Computed values

At the r2SCAN level, Sc3Zn (space group Pm-3m) shows a formation energy of -0.12 eV/atom.

According to r2SCAN, orthorhombic KAsS3 (space group Immm) has a formation energy of -0.58 eV/atom.

According to r2SCAN, trigonal NiAgAu2In2 (space group P3m1) has a formation energy of -0.08 eV/atom.

At the TM level, orthorhombic ZrIrSi (space group Pnma) (remark: doubtful: it includes the strain energy of another functional's geometry) shows a formation energy of -1.21 eV/atom.

At the HSE06 level, monoclinic RuAg3Cu4 (space group P2/m) (remark: doubtful: it includes the strain energy of another functional's geometry) shows a formation energy of 0.28 eV/atom.

At the LDA level, orthorhombic W2Si3C5 (space group Imm2) shows a formation energy of 0.37 eV/atom.

According to rev-vdW-DF2, rhombohedral Bi3SbTe6 (space group R-3m) (R-3m order with 17% unlike pairs) has a formation energy of -0.20 eV/atom.

At the PET-OMat-S (machine-learned potential) level, tetragonal Ti8Ir3Ag (space group P4/mmm) shows a formation energy of -0.54 eV/atom.

At the PET-OMat-S (machine-learned potential) level, tetragonal Ba2CoPtN (space group P4/mmm) (remark: not the ground state) shows a formation energy of -0.48 eV/atom.

At the AM05 level, Cs2BaTe2 (space group Ibam) (remark: doubtful: it includes the strain energy of another functional's geometry) shows a formation energy of -1.38 eV/atom.

According to r²SCAN+D3(BJ), SrCuSF (space group P4/nmm) has a formation energy of -2.36 eV/atom.

In experiments on Co2C (Pnnm), the formation enthalpy is 16.7 kJ/mol (298 K). At the r²SCAN+rVV10 level, Co2C (space group Pbcn) shows a formation energy of 0.23 eV/atom.

At the rev-vdW-DF2 level, monoclinic Sb2AsTe2 (space group C2/m) shows a formation energy of -0.04 eV/atom.

According to PBEsol, BeCu2PbTe4 (space group P1) has a formation energy of -0.10 eV/atom.

At the PBEsol level, Ir5Co7 (space group P3m1) (remark: not the ground state) shows a formation energy of 0.07 eV/atom.

According to RPA@r²SCAN, tetragonal Ni2CuSn (space group P4/mmm) has a formation energy of -0.15 eV/atom.